Calculated properties

Task: estimate the PBEsol result for K2GeF6 (P-3m1) (+1% uniaxial strain parallel to [0001]).
Answer: lattice parameter along the a axis 5.620 Å, c 4.689 Å, ρ_calc 3.429 g/cm³, ⟨dNN⟩ 2.046 Å, shortest F–neighbor distance in the first coordination shell 1.820 Å and first-shell F bond distance (max.) 1.820 Å
Measurements on unstrained K2GeF6 (P-3m1) find a = 5.62, c = 4.65 Å (X-ray diffraction) and a density of 3.32 g/cm³.

Q: What does PBE+U give for Ag2MnF5 (C2/c)?
A: The lattice parameter along the a axis is 11.15 Å, the b-axis lattice constant is 5.624 Å, the c is 8.168 Å and the cell angle beta (conventional cell) is 111.9 deg.

Q: What does PBEsol give for BaSrTi2O6 (P4mm)?
A: The lattice parameter along the a axis is 3.934 Å, the c is 7.952 Å, the ρ_calc is 5.623 g/cm³ and the ⟨dNN⟩ is 2.082 Å.

Q: What does PBEsol give for LiNb2AgO6 (R32) (+1% uniaxial strain along [0001])?
A: The lattice parameter along the a axis is 5.317 Å, the c is 13.93 Å, the ρ_calc is 5.796 g/cm³, the ⟨dNN⟩ is 2.023 Å, the shortest Nb–neighbor distance in the first coordination shell is 1.982 Å and the first-shell Nb bond distance (max.) is 1.998 Å.

Task: estimate the PBEsol result for a sheet of SrBiS2F.
Answer: lattice parameter along the a axis 3.993 Å, ⟨dNN⟩ 2.544 Å and distance between the outermost atomic planes 10.88 Å

Task: estimate the PBE result for SnGe3Si8 (P3m1) (+2% uniaxial strain parallel to [0001]).
Answer: lattice parameter along the a axis 3.965 Å, c 19.94 Å, ρ_calc 3.433 g/cm³, ⟨dNN⟩ 2.425 Å, shortest Sn–neighbor distance in the first coordination shell 2.530 Å and first-shell Sn bond distance (max.) 2.648 Å

Task: estimate the PBE+D3(BJ) result for Hg2Sb2Te5 (P-3m1).
Answer: lattice parameter along the a axis 4.318 Å, c 16.49 Å, ρ_calc 7.999 g/cm³, ⟨dNN⟩ 3.023 Å, shortest Hg–neighbor distance in the first coordination shell 3.016 Å and first-shell Hg bond distance (max.) 3.047 Å

Task: estimate the PBEsol result for Y2InGaO6 (P-6m2) (pressure: 16 GPa).
Answer: lattice parameter along the a axis 3.495 Å, c 11.44 Å, ρ_calc 6.288 g/cm³ and ⟨dNN⟩ 2.004 Å

Task: estimate the PBE result for SnSi7C8 (P3m1).
Answer: lattice parameter along the a axis 3.156 Å, c 20.75 Å, ρ_calc 3.818 g/cm³, ⟨dNN⟩ 1.905 Å, shortest C–neighbor distance in the first coordination shell 1.849 Å and first-shell C bond distance (max.) 2.054 Å

Q: What does PBEsol give for CuGaSTe (R3m) (+2% uniaxial strain parallel to [0001])?
A: The lattice parameter along the a axis is 3.954 Å, the c is 19.98 Å, the ρ_calc is 5.395 g/cm³, the ⟨dNN⟩ is 2.351 Å, the first-shell S bond distance (max.) is 2.311 Å and the strain averaged over the two transverse directions is -0.381 %.

Task: estimate the PBE result for IrPtSi2 (P21/m) (under biaxial strain of -1.5% in the (001) plane).
Answer: lattice parameter along the a axis 5.391 Å, b-axis lattice constant 3.526 Å, c 6.174 Å, ρ_calc 12.55 g/cm³, ⟨dNN⟩ 2.417 Å and shortest Ir–neighbor distance in the first coordination shell 2.403 Å

Q: What does r²SCAN give for cubic AlLaO3?
A: The lattice parameter along the a axis is 3.787 Å, the ρ_calc is 6.539 g/cm³, the ⟨dNN⟩ is 2.050 Å, the shortest La–neighbor distance in the first coordination shell is 2.678 Å and the first-shell La bond distance (max.) is 2.678 Å.
Experiment gives AlLaO3 (Pm-3m) a = 3.792 Å (cubic, cubic cell). Experiment gives AlLaO3 (perovskite, R-3c) a density of 6.532 g/cm³ (from unit-cell volume).